Simulation summary

Sr4SnTe5 in I4/mmm, -1.5% [001] uniaxial strain; r2SCAN meta-GGA; calculated minimum direct energy gap 1.066 eV
chalcopyrite-type zinc tin phosphide; r2SCAN meta-GGA; atomic volume 22.6 Å³/atom
MgHf2Sn in P4/mmm; DFT (PBEsol); formation energy per atom -0.21 eV per atom
CdSnSb2 in I-42d; DFT-LDA; lowest Γ-point phonon frequency excluding acoustic modes (imaginary reported as negative) 34.50 cm-1
cooperite (platinum(II) sulfide), +1.5% [001]/[100] shear strain; GFN1-xTB (tight binding) (remark: doubtful: it relaxed to a cell whose proportions differ from the given one's by over 8%); strain energy per atom 0.234 meV per atom; shearing stress 0.268 GPa
HfPtSSe3 in P3m1, +1.5% biaxial strain in the (0001) plane; HSE06+D3; calculated minimum direct energy gap 1.584 eV; strain energy per atom 5.354 meV per atom; mean in-plane stress (negative in compression) 2.485 GPa
CuC2N2S2 in P-1; r²SCAN+D4 (remark: not the ground state; doubtful: it includes the strain energy of another functional's geometry); formation energy per atom 0.18 eV per atom
Al3Cu2Ni in Imma; r2SCAN meta-GGA; bulk modulus K 125 GPa
VHf2S2Se4 in C2; r²SCAN+rVV10; formation energy per atom -1.37 eV per atom
L10 PdZn in P4/mmm; vdW-DF-C09; density of states within about 0.4 eV of the Fermi energy 0.320 states/eV per atom
infinite-layer SrCuO2 in P4/mmm, +1.5% uniaxial strain along [100]; r2SCAN meta-GGA; density of states within about 0.2 eV of the Fermi energy 0.176 states/eV per atom; avg. Fermi velocity vF 6.865 10⁵ m/s; strain energy per atom 1.838 meV per atom; uniaxial stress (tension positive) 2.925 GPa
Cd4Hg2S3TeSe2 in Cm, -1.2% biaxial strain in the (001) plane; GW (G₀W₀@r²SCAN); calculated band gap Eg 0.67 eV
SrZnC2O6 in R-3, under biaxial strain of +0.75% in the (10-10) plane; DD-PBE0; calculated minimum direct energy gap 8.718 eV
V3CuN in Pm-3m; r2SCAN meta-GGA; calculated band gap Eg 0.00 eV
FeRh2In in P4/mmm; MACE-MPA-0 (machine-learned potential); atomic volume 15.4 Å³/atom
In3GaAl2N6 in P3m1; r²SCAN+D3(BJ)-ATM (remark: doubtful); relative permittivity εr (electronic contribution, averaged over directions) 6.061; mean long-wavelength refractive index 2.462
Ga3Al4P7 in R3m; GFN1-xTB (tight binding); atomic volume 21.8 Å³/atom
YInS2 in R-3m; HSE06 hybrid DFT; atomic volume 25.8 Å³/atom
Cs2NaGaI4 in P2/m; HSE06 hybrid DFT; calculated band gap Eg 3.75 eV
Ti2Mg in Cmcm; r2SCAN meta-GGA; lowest Γ-point phonon frequency excluding acoustic modes (imaginary reported as negative) -74.60 cm-1
Al4P3As in P-4m2, -0.8% uniaxial strain along [100]; r2SCAN meta-GGA; lowest Γ-point phonon frequency excluding acoustic modes (imaginary reported as negative) 102.5 cm-1; orientation-averaged phonon thermal conductivity at 300 K 54.82 W m-1 K-1; lattice thermal conductivity κ⊥ (normal to c) at 300 K 62.30 W m-1 K-1; lattice contribution to the c-axis thermal conductivity at 300 K 39.87 W m-1 K-1; average lattice thermal conductivity of the isotopically pure crystal at 300 K 54.82 W m-1 K-1
Pt3Ni2Au in P4/mmm; DFT-LDA; density of states within about 0.2 eV of the Fermi energy 1.474 states/eV per atom; spin polarization near the Fermi level -13.30 %; maximum atom-resolved spin moment 0.425 μB
CdZn7S6Se2 in P3m1; r2SCAN meta-GGA; mh* (harmonic average over directions) 0.444 m_0
TiAu4 in I4/m, under biaxial strain of +0.8% in the (110) plane; mBEEF (remark: doubtful: the average over energy may be far from the value at the Fermi level itself, and can even change the other way); density of states within about 0.2 eV of the Fermi energy 0.585 states/eV per atom